DFT results

Crystal, System, Method, Remark, Adsorption energy before reaction (negative if bound) [eV], Reaction energy relative to the separated reactants [eV], "Reaction energy relative to the separated reactants, product at the best site found [eV]"
clean GaAs(110), "reaction AsH3(g) → AsH2* + H* (dissociative adsorption; AsH2 goes to the Ga atom and H to the P atom) at two bonded surface atoms (bare Ga and bare P), 1.35 nm² cell", r2SCAN+rVV10, not checked against measurements, -0.67, 0.21, -1.11